Computed values

Within LDA, rock salt YbS (Fm-3m) is found to have an E_f of -2.31 eV/atom. Measurements on YbS (Fm-3m) find a formation enthalpy of -97.9 kcal/mol (298 K).